Simulation summary

r²SCAN run on La2Ti2O7 (space group P21) finished: rms displacement of La along the a axis at 298 K = 0.065 angstrom, RMS atomic displacement (La, b axis, 298 K) = 0.083 angstrom, root mean square atomic displacement (La, ∥ c, 298 K) = 0.092 angstrom, rms displacement of Ti along the a axis at 298 K = 0.072 angstrom, RMS atomic displacement (Ti, b axis, 298 K) = 0.064 angstrom, root mean square atomic displacement (Ti, ∥ c, 298 K) = 0.066 angstrom
r²SCAN run on TmVO4 (space group #141) finished: ε(0) = 11
r2SCAN with spin–orbit coupling run on BaTa6O16 (space group #38), electrons as charge carriers finished: thermopower S with 1e+18 carriers/cm³ at room temperature = -556 μV K⁻¹, thermopower S with 1e+19 carriers/cm³ at room temperature = -360 μV K⁻¹, thermopower S with 1e+20 carriers/cm³ at room temperature = -176 μV K⁻¹, thermopower S with 1e+21 carriers/cm³ at room temperature = -45 μV K⁻¹
r2SCAN+rVV10 run on Sc2CF2 (space group #164), at a temperature of 600 K finished: median speed of heat-carrying phonons along the lowest-κ direction = 2.4 km/s, median τ_ph (heat carriers, lowest-κ direction) = 1.0 ps
r²SCAN run on AgZnMn4Se8 (space group #216) finished: one-dimensional rms displacement of Ag atoms at 298 K = 0.132 angstrom, one-dimensional rms displacement of Zn atoms at 298 K = 0.113 angstrom, one-dimensional rms displacement of Mn atoms at 298 K = 0.107 angstrom, one-dimensional rms displacement of Se atoms at 298 K = 0.109 angstrom
r²SCAN run on Sc2GeO5 (space group #15) finished: ΔE_hull = 44 meV atom⁻¹, cohesive energy (E_coh) = 6.34 eV per atom, calculated density = 4.04 g cm⁻³
r2SCAN with spin–orbit coupling run on Mg2Ga2Se5 (space group #164) (remark: The undoped crystal's own electrons and holes change the coefficient by 10 μV/K or more up to 10¹⁸ per cm³ at 900 K, and the second set's often at heavier doping and lower temperature too. Those values hang on the gap, and on giving electrons and holes the same relaxation time. r2SCAN usually makes a gap too narrow. HSE06 gives these bands a gap of 1.24 eV) finished: relaxation-time-normalized electrical conductivity of the undoped crystal at 600 K = 0.0013 ×10¹⁸ per Ω m s, relaxation-time-normalized electrical conductivity of the undoped crystal at 900 K = 0.034 ×10¹⁸ per Ω m s
HSE06 with spin–orbit coupling run on Ag3SeO3F3 (space group #146) finished: intrinsic S at T = 600 K (DOS scattering model) = -741 μV K⁻¹, intrinsic S at T = 900 K (DOS scattering model) = -479 μV K⁻¹
r2SCAN+rVV10 run on ZrSeS (space group #11) finished: V/N = 24 Å³ per atom
HSE06 with spin–orbit coupling run on In2Se2S (space group #109), electrons as charge carriers finished: thermopower S with 1e+18 carriers/cm³ at room temperature = -314 μV K⁻¹, thermopower S with 1e+19 carriers/cm³ at room temperature = -136 μV K⁻¹, thermopower S with 1e+20 carriers/cm³ at room temperature = -37 μV K⁻¹
r²SCAN run on Ca3Si2P4 (space group P21/c) finished: shortest Si–P bond length = 2.22 angstrom, shortest Ca–P bond length = 2.88 angstrom
r²SCAN run on AuIrS2 (space group R-3m) finished: shortest Au–S bond length = 2.30 angstrom, shortest Ir–S bond length = 2.37 angstrom
r2SCAN+rVV10 run on InSe3 (space group P1), at 300 K finished: lattice thermal conductivity κ_L = 1.1 W/mK, monoisotopic lattice thermal conductivity = 1.1 W/mK, phonon thermal conductivity for a grain size of 100 nm = 0.92 W/mK, lattice contribution to the thermal diffusivity = 0.82 mm²/s, heat capacity at constant volume (C_v) = 1.37 MJ/(m³ K), heat-capacity-weighted mean anharmonic linewidth relative to frequency (%) = 2.2
r2SCAN+rVV10 run on GeSb2Te4 (space group #160), at a temperature of 300 K finished: v_median of heat carriers along the axis of largest κ = 1.1 km/s, median phonon lifetime (heat-carrying modes, κ_max direction) = 7.2 ps
r²SCAN run on Na6LiCd (space group #12) finished: enthalpy of formation = 0.0 eV per atom
r²SCAN run on BaIr2O6 (space group #162), O 1s core electrons, reference: IrO2, in space group 136 finished: BE relative to E_F = 529.10 eV, shift in binding energy = -0.90 eV, initial-state core-level shift = -0.82 eV, screening correction to the initial-state core-level shift = -0.07 eV
r²SCAN run on Ba2Cu(AsO4)2 (space group #12) finished: rms displacement of As along the a axis at 298 K = 0.083 angstrom, RMS atomic displacement (As, b axis, 298 K) = 0.088 angstrom, root mean square atomic displacement (As, ∥ c, 298 K) = 0.092 angstrom, rms displacement of O along the a axis at 298 K = 0.104 angstrom, RMS atomic displacement (O, b axis, 298 K) = 0.127 angstrom, root mean square atomic displacement (O, ∥ c, 298 K) = 0.125 angstrom
r²SCAN run on Mg(HSO4)2 (space group #14) finished: c_V(298 K) = 0.848 J/(g K)
HSE06 run on La3NSe3 (space group #62) finished: clamped-ion dielectric permittivity ε(∞) = 6.70, RI = 2.59, birefringence = 0.018, below-gap reflectance = 0.196, clamped-ion polarisability = 28.8 Å³ per formula unit
PBEsol with spin–orbit coupling run on TaGa2Al (space group #119) finished: electron–phonon coupling constant λ = 0.09, partial λ of the lowest three phonon branches relative to λ_tot = 24 %, critical temperature for superconductivity = 0.00 K, T_c (anisotropic) = 0.00 K, γ (with electron-phonon mass enhancement) = 1.4 mJ/(K² mol of formula units), spin-summed Fermi-level DOS = 0.14 per eV per atom
r²SCAN run on Ag3AuS2 (space group #155) finished: band center of the strongest IR absorption = 341 cm⁻¹, intensity of the strongest IR band = 192 km/mol, ΣI_IR = 535 km/mol, ω_LO,max = 353 cm⁻¹
r²SCAN run on CaAl2SiN4 (space group #31) finished: vibrational free energy F_vib at T = 50 K = 93 meV atom⁻¹, vibrational free energy F_vib at T = 100 K = 92 meV atom⁻¹, vibrational free energy F_vib at T = 200 K = 88 meV atom⁻¹, vibrational free energy F_vib at T = 298 K = 79 meV atom⁻¹, vibrational free energy F_vib at T = 600 K = 19 meV atom⁻¹, vibrational free energy F_vib at T = 1000 K = -112 meV atom⁻¹
HSE06 run on HoP5 (space group #11) finished: undoped σ/τ along the least conducting axis at room temperature = 2.4e-06 ×10¹⁸ per Ω m s, undoped σ/τ along the least conducting axis at 600 K = 0.0046 ×10¹⁸ per Ω m s, undoped σ/τ along the least conducting axis at 900 K = 0.076 ×10¹⁸ per Ω m s
r²SCAN run on LiMgN (space group #62) finished: one-dimensional rms displacement of Li atoms at 0 K = 0.082 angstrom, one-dimensional rms displacement of Mg atoms at 0 K = 0.050 angstrom, one-dimensional rms displacement of N atoms at 0 K = 0.055 angstrom
r2SCAN+rVV10 run on TcCl4 (space group #61) finished: one-dimensional rms displacement of Tc atoms at 0 K = 0.041 angstrom, one-dimensional rms displacement of Cl atoms at 0 K = 0.061 angstrom
r²SCAN run on filled skutterudite ThFe4P12, at a temperature of 300 K finished: lattice thermal conductivity κ_L = 18 W/mK, monoisotopic lattice thermal conductivity = 20 W/mK, phonon thermal conductivity for a grain size of 100 nm = 12 W/mK, lattice contribution to the thermal diffusivity = 7.4 mm²/s, heat capacity at constant volume (C_v) = 2.46 MJ/(m³ K), heat-capacity-weighted mean anharmonic linewidth relative to frequency (%) = 0.29
r²SCAN run on Cs4Mg3H10 (space group #64), at a temperature of 300 K finished: wavenumber below which vibrational modes carry 50% of the heat current = 34 cm⁻¹, wavenumber below which vibrational modes carry 90% of the heat current = 62 cm⁻¹
r²SCAN run on Ti2AlN (space group #160) finished: temperature coefficient of resistivity at room temperature = 0.46 % per K, resistivity ρ at T = 77 K = 0.99 micro-ohm cm, 8 nm wire resistivity at room temperature along the best of three axes = 25 micro-ohm cm, current-weighted average electron MFP ⟨ℓ⟩ at room temperature = 8.1 nm, Drude momentum relaxation time at room temperature = 18 fs, electronic contribution to the thermal conductivity at room temperature (Wiedemann–Franz law) = 40 W/mK
r2SCAN+rVV10 run on VMo2Se2S4 (space group P3m1) (remark: has imaginary modes; may be too low, without LO-TO splitting) finished: ω_max = 465 cm⁻¹
HSE06 with spin–orbit coupling run on Cs2SnI6 (space group #225), hole carriers finished: thermopower S with 1e+18 carriers/cm³ at 900 K = -109 μV K⁻¹, thermopower S with 1e+19 carriers/cm³ at 900 K = 434 μV K⁻¹, thermopower S with 1e+20 carriers/cm³ at 900 K = 318 μV K⁻¹, thermopower S with 1e+21 carriers/cm³ at 900 K = 145 μV K⁻¹
HSE06 with spin–orbit coupling run on Ag2ZnSnTe2S2 (space group #42), hole carriers finished: thermopower S with 1e+18 carriers/cm³ at 600 K = -16 μV K⁻¹, thermopower S with 1e+19 carriers/cm³ at 600 K = 358 μV K⁻¹, thermopower S with 1e+20 carriers/cm³ at 600 K = 270 μV K⁻¹, thermopower S with 1e+21 carriers/cm³ at 600 K = 88 μV K⁻¹
r2SCAN+rVV10 run on Ra2H2Te (space group #139), at a temperature of 300 K finished: wavenumber below which vibrational modes carry 50% of the heat current = 43 cm⁻¹, wavenumber below which vibrational modes carry 90% of the heat current = 76 cm⁻¹